First-principles data

crystal	space group	functional	largest spin magnetic moment in an atom-centered sphere [Bohr magnetons]
YZrCo2	Amm2	r2SCAN	1.24
monoclinic Rb2NiPd2O6	C2/m, monoclinic	r2SCAN+U	1.69
tetragonal Cs2TcBrCl5	I4mm, tetragonal	r2SCAN+rVV10	2.07
Ti4VNi3	P4/mmm	r2SCAN	1.69